Simulation summary

Crystal & Space group & Case & Method & Remark & Result \\
\hline
gas-phase ion-pair formation e⁻ + Hf(NEtMe)3 → Hf(NEtMe)2⁺ (rearranged) + NEtMe⁻ + e⁻ & - & - & B2GP-PLYP-D3(BJ)//ωB97X-D3(BJ) & not checked against measurements & 0 K thermochemical limit for the reaction 8.56 eV \\
aqueous [TeF$_{5}$]⁻ ion & - & distorted square pyramidal, singlet & B3LYP-D4/C-PCM with no outer waters & - & min. bond length (Te-F) 1.943 angstrom; length of the longest tellurium–fluorine bond 2.034 angstrom \\
Si & Fd-3m & cleavage through a sheet of interstitial H in the (111) plane, 15.61 H per nm² or 2 per primitive cell of the plane, neutral cell, cut between atomic planes 2.36 Å apart & HSE06 on r2SCAN geometries & not checked against measurements; the guests by themselves already part the crystal & change in relaxed work of separation per H atom (bulk-to-surface segregation energy, negative if embrittling) -1.28 eV; relative change in relaxed work of separation with respect to the pure crystal -99.7 %; energy per unit cross-sectional area to cleave into two relaxed surfaces 0.008 J m⁻² \\
BF$_{3}$ on the hydroxylated (-111) facet of monoclinic-phase ZrO$_{2}$ bearing 4.5 bridging OH nm⁻² & - & coverage 0.75 per nm², intact & ωB97M-V//r2SCAN+rVV10 & not checked against measurements; a bond of the surface opens & adsorption energy (negative if bound) -2.32 eV \\
h-boron nitride & - & Sc$_{\mathrm{B}}$ center & HSE06 & - & emission bandwidth at 300 K for hole capture by a center of charge -1 0.78 eV \\
gas-phase dissociation HfEt(NMe2)3⁺ (rearranged) → Hf(NMe2)3⁺ + C2H5 & - & - & ωB97M-V//ωB97X-D3(BJ) & not checked against measurements & energy change on dissociation at 0 K 1.37 eV \\
aqueous Ge(GeH$_{3}$)$_{2}$(OH)-H + HF$_{2}$⁻ reaction (Ge–H scission in a cluster model of Ge) & - & 3 further explicit waters, etchant at 1 mol/L, associative path & ωB97M-V/SMD//B3LYP-D4 & this method missed its lab check; ωB97M-V's barriers for Ge and SiGe are far above those from measured etch rates & Gibbs free energy barrier at 25 °C (largest rise from the reactants or any preceding minimum) 116.2 kJ mol⁻¹; log10 of the Eyring rate constant per bond (s⁻¹) at 25 °C and 1 M etchant -7.6; log k$_{2}$ (Eyring, per bond, k$_{2}$ in M⁻¹ s⁻¹, 25 °C, infinite dilution) -7.6 \\
Si$_{4}$O$_{5}$N$_{2}$ in non-crystalline form & - & reaction Si-N + HF → Si-F + H-N of one molecule with one Si-N bond, at one 1.73 Å bond picked as typical, with the attacked Si bonded to 2 O and 2 N, and the leaving N to 3 Si at angles of 107° and 129° to the bond & transition-state theory on r2SCAN+rVV10 & not checked against measurements; a learned potential made the glass; the attacked bond doesn't fully break; no tunnelling or back reaction & decadic logarithm of the kinetic prefactor in s⁻¹ with the zero-point vibrational term at 900 °C 12.3 \\
Si$_{40}$C$_{44}$H$_{60}$ model of a-SiC:H at 42 at% H & - & reaction Si-CH3 + HCl → Si-Cl + CH4 of one molecule with one Si-CH3 bond, at one 1.89 Å bond picked as typical, with the attacked Si bonded to 4 C, and the leaving C to 3 H and 1 Si at angles of 111°, 111° and 112° to the bond & r2SCAN on r2SCAN+rVV10 geometries & not checked against measurements; the glass is a bond-switching model & insertion energy of the intact molecule from the gas phase to a site beside the bond in the empty glass 1.00 eV \\
β-silicon nitride & - & O$_{\mathrm{i}}$ center, neutral, 1e20 defects/cm³ & HSE06 (partly with r2SCAN force constants) + T-matrix and Boltzmann transport & the same calculation in r2SCAN missed its lab check; this method makes the pure crystal's conductivity far too high & average inverse relaxation time for phonon-defect scattering at 2 THz 0.15 ns⁻¹; average inverse relaxation time for phonon-defect scattering at 3 THz 2.3 ns⁻¹; average inverse relaxation time for phonon-defect scattering at 4 THz 3.5 ns⁻¹; average inverse relaxation time for phonon-defect scattering at 6 THz 84 ns⁻¹; average inverse relaxation time for phonon-defect scattering at 8 THz 77 ns⁻¹; average inverse relaxation time for phonon-defect scattering at 12 THz 75 ns⁻¹ \\
amorphous In-Ga-Zn oxide (In:Ga:Zn = 2:1:1) & - & O atom (bonded to 2 In and 1 Zn; 3.81 Å from the defect) at interstitial H (charge -1; as a hydroxyl; nearest metals Ga at 2.4 Å, Zn at 2.6 Å, Ga at 2.6 Å, Ga at 2.6 Å and In at 2.9 Å) & r²SCAN & not checked against measurements; a learned potential made the glass; the structure isn't a minimum in HSE06; metals trap two of the electrons, and in HSE06 such forms are almost never as stable as charge +1; includes a lasting rearrangement of the glass; without the cell's charged background, about 0.2 eV higher per unit of positive charge; with the core hole its sign may differ & initial-state ΔBE(O 1s) vs. the O mean in the defect-free film -0.50 eV; initial-state O 1s core-level binding energy shift relative to the same atom in the defect-free structure -0.06 eV \\
Σ3(77-2)/(1 1 10)[1-10] asymmetric tilt GB in bcc W & - & - & r²SCAN & this method missed its lab check & grain boundary energy (γ$_{gb}$) 1.971 J m⁻²; excess volume per unit interface area 0.22 angstrom \\
rutile cell of 8 TiO$_{2}$ formula units in which 1 Al and 1 Ta occupy Ti sites & - & lowest arrangement found, (110) film clamped to the lattice of IrO2, space group Cm, the ideal rutile cell's axes a ≤ b & PBEsol on r2SCAN+rVV10 geometries & not checked against measurements; for one orientation of the dopants & average Born effective charge of Ta along the a axis 7.13 e; mean Born effective charge Z*$_{bb}$ of Ta 7.13 e; avg. Ta Born effective charge (BEC, cc component) 8.00 e; average Born effective charge of O along the a axis -2.93 e; mean Born effective charge Z*$_{bb}$ of O -2.93 e; avg. O Born effective charge (BEC, cc component) -3.17 e \\
an isolated pair of neutral O and Au atoms & - & lowest electronic state found, relative to the separate atoms & scalar-relativistic Hartree-Fock & not checked against measurements & interaction potential at an internuclear distance of 1.8 Å 0.396 eV \\
wurtzite GaN(0001) sandwiched between short-circuited B-terminated ZrB$_{2}$(0001) electrodes & - & 8 cation planes thick, AlB2-type ZrB2 strained to fit the film, abrupt single-domain model & r2SCAN+rVV10 & not checked against measurements; a band edge is near the Fermi level in r2SCAN+rVV10, so carriers may spill into the film & out-of-plane zero-field polarization of the structure at the film center, relative to the layered hexagonal phase 136.8 μC cm⁻² \\
gaseous (dimethylamino)silane (SiH3(NMe2)) & - & Si atom (bonded to 3 H and N), isolated molecule & HSE06 ΔSCF on r2SCAN+rVV10 geometries & - & silicon 2p3/2 ionisation energy referred to the vacuum level and calibrated against one measured line 106.73 eV; Si 2p3/2 binding energy shift relative to Si bonded to 4 H in gas-phase SiH$_{4}$ -0.37 eV \\
amorphous Ga-Zn oxide (Ga:Zn = 1:1) & - & - & TASK & a learned potential made the glass; this method's gaps are too narrow, to judge by measurements; larger cells give narrower gaps & computed E$_{g}$ including tail states 2.80 eV \\
pair of neutral Fe and Ba atoms in vacuum & - & lowest electronic state found, spin-unrestricted & scalar-relativistic r2SCAN & - & ⟨S²⟩ at 2.2 Å 2.44 \\
one N atom replacing one O atom in amorphous In-Ga-Zn oxide (In:Ga:Zn atomic ratio 10:1:1) & - & at an O site originally bonded to In at 2.09 Å, In at 2.15 Å, In at 2.18 Å & r²SCAN & a learned potential made the glass; not checked against measurements, and a related check on crystals missed; a single hole may be bound too weakly; one site in one model & charge-state transition level (0/+) under the CBM 0.57 eV; charge-state transition level (−/0) under the CBM 0.05 eV; charge-state transition level (0/+) referenced to the VBM 0.46 eV; charge-state transition level (−/0) referenced to the VBM 0.98 eV \\
gas-phase dissociation Y(tBu)Cl2⁻ → YCl2 + tBu⁻ & - & - & ωB97M-V//ωB97X-D3(BJ) & not checked against measurements & energy change on dissociation at 0 K 3.70 eV \\
substoichiometric polar Pca2_1 Hf$_{0.75}$Zr$_{0.25}$O$_{2}$ with uncompensated oxygen vacancies occupying 6.25% of the O sublattice & - & stress-free, one quasi-random Hf24Zr8O60 cell, single domain, axis 1 the long one and 3 along the polarization as counted from fluorite & r²SCAN & not checked against measurements & second-order elastic constant C44 90 GPa; second-order elastic constant C55 87 GPa; second-order elastic constant C66 127 GPa \\
clean RuAl(110) surface & - & surface Ru atom (bonded to 8 Al and 6 Ru; 2.1 Å below the surface's top heavy atom; one of 8 alike) & r2SCAN on r2SCAN+rVV10 geometries & - & ground-state QTAIM charge of Ru -1.96 e; final-state partial charge on Ru from Bader analysis, including the charge of the core hole -1.77 e \\
wurtzite GaN with Be on 8.33% of the cation sites and O on 8.33% of the anion sites & - & stress-free, one quasi-random Ga44Be4N44O4 cell, uniform polarization reversal through the layered hexagonal structure & PBEsol & not checked against measurements & polarization switching barrier 416.5 meV per formula unit; total energy change on polarization reversal with the dopant configuration frozen 1.9 meV per formula unit; c-axis spontaneous polarization, half the polarization change on switching 132.4 μC cm⁻² \\
CHCHO adsorbed on Mo(110) & - & - & optB88-vdW//rev-vdW-DF2 & the same calculation in rev-vdW-DF2 missed its lab check & formation energy taking CH$_{4}$(g), H$_{2}$O(g) and H$_{2}$(g) as reference states 0.86 eV \\
clean Ge(001)-2×1 & - & reaction SiH2Cl2(g) → SiHCl2* + H* (dissociative adsorption; SiHCl2 goes to the Ge atom and H to the Si atom) at the two atoms of one dimer (bare Ge and bare Si), 2.56 nm² cell & r2SCAN+rVV10 & - & change in activation energy on including ZPE, with the adsorbed state as the initial state -0.03 eV; difference in zero-point energy between the transition state and the separated reactants -0.02 eV; change in the pre-reaction adsorption energy on including ZPE 0.01 eV; zero-point correction to ΔE$_{rxn}$, from the separated reactants to the product 0.01 eV \\
aniline adsorbed on chlorinated monoclinic HfO2(-111), with 2.3 terminal Cl and 6.9 bridging Cl per nm² & - & coverage 0.76 per nm², intact & RPBE-D3//r2SCAN+rVV10 & not checked against measurements & adsorption energy (negative if bound) -0.61 eV \\
clean TiN(100) surface & - & reaction [CH3S]* + Ru(EtCp)2 → EtCp* + [CH3S]Ru(EtCp) (Ru(EtCp)2 = bis(ethylcyclopentadienyl)ruthenium) at a full inhibitor layer of methanethiol (bound by MeSH → CH3S* + ½ H2; 6.2 per nm²), 1.78 nm² cell, gas at 10 Pa & transition-state theory on optB88-vdW//r2SCAN+rVV10 & not checked against measurements; from a constrained structure, not a true saddle; with estimated vibrations & Arrhenius activation energy of the reaction from the adsorbed state at 250 °C 6.01 eV; decadic logarithm of the rate coefficient in s⁻¹ for reaction out of the adsorbed state at 250 °C -44.5; log10 of the reactive sticking probability at 250 °C -55.0 \\
a-Al$_{2}$O$_{3}$ (7.2 OH/nm²) & - & surface O atom (bonded to H and Al, and to Si of the adsorbate; 0.1 Å below the adsorbate-free surface's top heavy atom) beside intact adsorbed SiCl4, coverage 0.90 per nm² & r2SCAN ΔSCF on r2SCAN+rVV10 geometries & its lab check passed, but had no case like this; one small patch, and a learned potential made the glass; the surface is metastable, as it has a lower form; a bond of the surface opens & binding energy E$_{b}$ of the oxygen 1s level with respect to the vacuum level of the surface without adsorbates (calibrated to one measured line) 538.83 eV; O 1s binding energy shift relative to the substrate peak 2.80 eV; O 1s XPS shift due to initial-state effects, measured from the substrate's own peak 2.24 eV; final-state contribution to the O 1s core-level shift relative to the substrate peak 0.56 eV \\
gas-phase reaction GeMe3Br → GeMe2Br + Me & - & - & a collision-limit estimate on PBE0-D3(BJ) & not checked against measurements & log10 k$_{∞}$ (s⁻¹), upper bound, 200 °C -16.7; log10 k$_{∞}$ (s⁻¹), upper bound, 300 °C -10.5; log10 k$_{∞}$ (s⁻¹), upper bound, 400 °C -6.1 \\
C$_{6}$H$_{6}$_ads on ruthenium (10-11) & - & - & r2SCAN+rVV10//rev-vdW-DF2 & the same calculation in rev-vdW-DF2 missed its lab check on binding energies & adsorption Gibbs free energy ΔG$_{ads}$(T, p) at T = 200 °C and p = 10 Pa, harmonic approximation -1.85 eV; adsorption Gibbs free energy ΔG$_{ads}$(T, p) at T = 300 °C and p = 10 Pa, harmonic approximation -1.59 eV; adsorption Gibbs free energy ΔG$_{ads}$(T, p) at T = 400 °C and p = 10 Pa, harmonic approximation -1.32 eV \\
Si on C's site near the interface of SiO2 on 4H-SiC(11-20) & - & 3.7 Å into the 4H-SiC from interface 2, at a site bonded to 4 Si, Fermi level at the VBM of 4H-SiC, against Si and graphite & HISS & one site in one model; includes a wider rearrangement of the stack; not converged with the cell's size; its depth differs with its charge; not checked against measurements & ΔH$_{f}$ (q = +4) -1.70 eV; ΔH$_{f}$ (q = +3) -0.66 eV; ΔH$_{f}$ (q = +2) 0.45 eV \\
clean Ir(111) & - & surface Ir atom (bonded to 9 Ir, and to 2 C of the adsorbate; 0.2 Å above the adsorbate-free surface's top heavy atom) beside intact adsorbed hexafluoroacetylacetone (enol), coverage 0.98 per nm² & PBEsol ΔSCF on r2SCAN+rVV10 geometries & its lab check passed, but had no case like this & Ir 4f7/2 core-level binding energy (CLBE, Fermi-level reference, aligned to one measured peak) 60.72 eV; Ir 4f7/2 binding energy shift relative to the substrate peak -0.09 eV \\